Computed values

1. MgPb₃S₄(11-20) surface [R-3m], 10.1 Å thick film: LDA E_vac − E_CBM 4.28 eV
2. ordered AlP₀.₅As₀.₅(100) surface [Pca2₁], 13.6 Å thick film: LDA E_vac − E_CBM 4.39 eV
3. InAlO3 [R3c], (11-20) surface, 7.7 Å film: r²SCAN E_vac − E_CBM 4.41 eV
4. Co₄InO₈(001) surface [F-43m], 4.1 Å thick film: HSE (remark: doubtful: differences from other cells or methods may come from unequal k-meshes, smearings or other settings) E_vac − E_CBM 5.51 eV
5. CuSO₄(101) surface [P-42c], 3.9 Å thick film: r²SCAN E_vac − E_CBM 6.71 eV
6. MgZrNi2Bi2 [I-42d], (110) surface, 10.9 Å film: HSE12s E_vac − E_CBM 3.83 eV
7. CsAcS₂(11-20) surface [R-3m], 8.9 Å thick film: HSEsol E_vac − E_CBM 1.49 eV
8. ZnGaAsS(11-20) surface [R3m], 5.9 Å thick film: r²SCAN E_vac − E_CBM 4.28 eV